Simulation summary

europium copper oxide (EuCu2O4) (I41/a) by r²SCAN, with faces that a learned potential relaxed and DFT didn't → energy of formation of a 5 nm nanocrystal based on surface slabs optimised with an ML potential instead of DFT -1.515 eV per atom